Crystal, Symmetry, Case, Theory, "n (film, λ = 213 nm)", Film extinction coefficient at 213 nm
Mg₂CdN₂, #139, "gap: HSE06, wavelength: 213, period: 100, width: 30, height: 150", "r²SCAN with the gap of HSE06, with independent particles", 2.35, 1.20